DFT results

Mg-doped polar orthorhombic (Pca2_1) Hf0.5Zr0.5O2 with Mg on 3.12% of cation sites, compensating vacancies on 1.56% and uncompensated vacancies on 3.12% of the O sites, no applied stress, random alloy modelled by one Zr16Hf15MgO61 SQS, single-domain, axis convention: 1 the longest axis, 3 parallel to P on the fluorite-referenced branch / DFT (LDA) (remark: not checked against measurements) / elastic stiffness coefficient c44 (Voigt notation) 78 GPa / elastic stiffness coefficient c55 (Voigt notation) 83 GPa / elastic stiffness coefficient c66 (Voigt notation) 118 GPa